{"compound": "CuCo2Ru", "space_group": "I-4m2", "method": "HSE06", "remark": "doubtful: it includes the strain energy of another functional's geometry", "E_form [eV/atom]": 0.0}
{"compound": "In2ZnNiRh4", "space_group": "P4/mmm", "system": "Hg substitutional on Zn (Hg_{Zn}), 1 out of 4", "method": "PET-OMat-S (machine-learned potential)", "ΔE_sub [eV]": 1.3}
{"compound": "CuScY", "space_group": "P4/nmm", "system": "neutral Y antisite on the Sc site (Y_{Sc}), 24 atoms per supercell", "method": "r2SCAN", "electronic DOS in a window of about ±0.4 eV centered on the Fermi energy [states/eV per atom]": 1.051}
{"compound": "Ru3Ir2Co", "space_group": "P-3m1", "system": "(10-10) surface, 4.6 Å film", "method": "LDA", "magnetization M [Bohr magnetons per atom]": 0.3}
{"compound": "Al3Ti9C2N", "space_group": "P-3m1", "method": "PBEsol", "volume [Å³/atom]": 14}
{"compound": "TiLu2MgO6", "space_group": "P21/c", "system": "(0 1 0) surface plane, 5.5 Å thick", "method": "HSE06", "ionization potential (IP) [eV]": 6.7}
{"compound": "OsK2RbO4", "space_group": "I-4m2", "method": "r²SCAN+rVV10", "volume [Å³/atom]": 18}
{"compound": "Ba2MgB2S6", "space_group": "C2/m", "system": "(100) surface, 9.9 Å film", "method": "HISS+SOC", "calculated band-gap energy [eV]": 3.2}
{"compound": "Y2MgF8", "space_group": "C2/m", "system": "(1 1 0) surface plane, 11.0 Å thick", "method": "mBEEF", "ionization potential (IP) [eV]": 8.6}
{"compound": "Ag5ScO9", "space_group": "P1", "system": "well-separated dopants", "method": "r²SCAN0", "calculated maximum gap around the Fermi energy [eV]": 2.563, "calculated occupied-unoccupied gap [eV]": 2.563}
{"compound": "Al3Ir2La", "space_group": "Cmcm", "system": "(1 1 0) surface plane, 12.3 Å thick", "method": "r2SCAN", "mean nearest-neighbour (NN) spacing [Å]": 2.571, "vertical distance between the film's topmost and bottommost nuclei [Å]": 12.08, "shortest interatomic contact [Å]": 2.434}
{"compound": "ordered W0.5Mo0.5Ge2", "space_group": "P4/mmm", "method": "HSE06", "remark": "doubtful: it includes the strain energy of another functional's geometry", "E_form [eV/atom]": -0.1}
{"compound": "NbHf4C2N3", "space_group": "Cm", "method": "r2SCAN", "shortest interatomic contact [Å]": 2.202}
{"compound": "ordered Mg0.1Cd0.1Zn0.8O", "space_group": "Cmmm", "method": "HSE06", "avg. distance from Cd to its 6 NNs [Å]": 2.222}
{"compound": "CuTiHf", "space_group": "P4/mmm", "method": "r2SCAN", "E_form [eV/atom]": -0.1}
{"compound": "AlB2-type hafnium diboride", "space_group": "P6/mmm", "system": "(11-20) surface plane, 7.8 Å thick", "method": "r2SCAN", "mean nearest-neighbour (NN) spacing [Å]": 2.003, "vertical distance between the film's topmost and bottommost nuclei [Å]": 6.406, "shortest interatomic contact [Å]": 1.734}